Calculated properties

PBE0-D3(BJ)//ωB97X-D3(BJ) run on SiCl3 + NH2 dissociation channel of the isolated SiCl3(NH2) molecule (remark: not checked against measurements) finished: bond dissociation energy at 0 K = 4.48 eV